Within PET-OMAD-S (machine-learned potential), Sr on the Nb site (Sr_Nb) in A15 niobium-tin (1 out of 24) is found to have a substitution energy E_sub of 2.64 eV.
Ge substituting for Al in Ta3Ru4Al (P4/mmm) (1 in 4) was studied in r2SCAN+SOC (remark: doubtful: it includes the strain energy of another functional's geometry), where its substitution energy E_sub equals 1.43 eV.
Sc substituting for Nb in Nb3Te (Pm-3n) (1 in 24) was studied in optB88-vdW (remark: doubtful: it includes the strain energy of another functional's geometry), where its substitution energy E_sub equals -0.56 eV.
Within PET-MAD-S 1.6 (machine-learned potential), S on the Sn site (S_Sn) in antiperovskite Ca3SnO (Pm-3m) (1 out of 7) is found to have a substitution energy E_sub of -0.49 eV.
Pt on the Ir site (Pt_Ir) (next to 12 Ir) in Ir3 Ru1 (P-6m2) (1 out of 27) was studied in r2SCAN meta-GGA, where its substitution energy E_sub equals 0.22 eV.
Within HSE06 hybrid DFT, Si on the C site (Si_C) in Au2 C1 N1 V4 (P-3m1) (1 out of 4) is found to have a substitution energy E_sub of 4.19 eV.
Hg on the Zn site (Hg_Zn) in N1 Ni6 Zn2 (P4/mmm) (1 out of 8) was studied in r2SCAN+SOC, where its substitution energy E_sub equals 1.07 eV.
Pb substituting for In (next to 4 Ca, 2 Ga and 6 In) in Ca2In5Ga (I4/mmm) (1 in 20) was studied in r2SCAN+rVV10+SOC (remark: doubtful: it includes the strain energy of another functional's geometry), where its substitution energy E_sub equals 0.09 eV.
Ge substituting for Si in AgCuZnSiTe4 (I-4) (1 in 4) was studied in r2SCAN meta-GGA, where its substitution energy E_sub equals 0.03 eV.
Br substituting for O in NiRh2O4 (I41/amd) (1 in 16) was studied in DFT (PBEsol), where its substitution energy E_sub equals 2.26 eV.
Within DFT-LDA, In on the Ag site (In_Ag) (site 3 of 3) in Ag3 Al1 Cu3 (R3m) (1 out of 12) (remark: doubtful: it includes the strain energy of another functional's geometry) is found to have a substitution energy E_sub of -0.16 eV.
Within SCAN+rVV10, Ge substituting for In in Hf4ZnInC2 (P-6m2) (1 in 4) (remark: doubtful: it includes the strain energy of another functional's geometry) is found to have a substitution energy E_sub of -0.18 eV.
Within DFT (PBEsol), Mg on the Ni site (Mg_Ni) in fluorite-type nickel disilicide (1 out of 16) is found to have a substitution energy E_sub of 3.91 eV.
P on the Si site (P_Si) (site 9 of 10) in Ge1 Si10 Sn3 (Cm) (1 out of 50) was studied in DFT (PBEsol), where its substitution energy E_sub equals 0.37 eV.
Within DFT-LDA, Hf on the Sc site (Hf_Sc) (5-fold site) in O5 Sc2 Zn2 (R3m) (1 out of 8) (remark: doubtful: it includes the strain energy of another functional's geometry) is found to have a substitution energy E_sub of 1.18 eV.
Ag on the Pd site (Ag_Pd) (next to 3 Ga, 4 Pd, 3 Sc and 1 Zr) in Ga2 Pd4 Sc1 Zr1 (P-6m2) (1 out of 16) was studied in PET-OMat-S (machine-learned potential), where its substitution energy E_sub equals 1.14 eV.
Zr on the La site (Zr_La) in La1 Mg1 Sn1 (P-62m) (1 out of 9) was studied in DFT-LDA (remark: doubtful: it includes the strain energy of another functional's geometry), where its substitution energy E_sub equals 1.32 eV.
In substituting for Ga in Mn2Zn5Ga (Pbam) (1 in 4) was studied in DFT (PBEsol), where its substitution energy E_sub equals 0.83 eV.
Te on the P site (Te_P) (6-fold site) in Au1 Cs1 P1 Rb1 (Amm2) (1 out of 8) was studied in HSE06 hybrid DFT (remark: doubtful: it includes the strain energy of another functional's geometry), where its substitution energy E_sub equals 0.05 eV.
Hf on the Ti site (Hf_Ti) in Al4 Co1 Ni2 Ti1 (P4/mmm) (1 out of 4) was studied in optB88-vdW (remark: doubtful: it includes the strain energy of another functional's geometry), where its substitution energy E_sub equals 0.46 eV.
Sb on the As site (Sb_As) in As2 Ca1 Ru2 (I4/mmm) (1 out of 10) was studied in LAK (remark: doubtful: it includes the strain energy of another functional's geometry), where its substitution energy E_sub equals 0.83 eV.
Ir on the Si site (Ir_Si) in ringwoodite (magnesium orthosilicate) (1 out of 4) was studied in DFT (PBEsol), where its substitution energy E_sub equals 9.87 eV.
Cd on the Ta site (Cd_Ta) in L12 TaRh3 (Pm-3m) (1 out of 8) was studied in OFR2 (remark: doubtful: it includes the strain energy of another functional's geometry), where its substitution energy E_sub equals 2.55 eV.
Ta on the Pt site (Ta_Pt) in B1 Pt2 (P63/mmc) (1 out of 16) was studied in HSE06 hybrid DFT, where its substitution energy E_sub equals -0.45 eV.